Computed values

When PdAs2O6 (P-31m) is calculated with r2SCAN, the shear modulus is 86 GPa and the Young's modulus is 220 GPa. When Li3SbSe4 (P-43m) is calculated with the Bethe-Salpeter equation (on r²SCAN's bands), the binding energy of the lowest singlet exciton by the Bethe-Salpeter equation is 1.231 eV, the height of the first bright exciton above the lowest singlet is 420 meV, the total oscillator strength of the first bright exciton is 0.82 per nm³, the best-polarised oscillator strength of the first bright exciton is 0.8 per nm³ and the height of the lowest singlet exciton above the lowest triplet is 314.5 meV.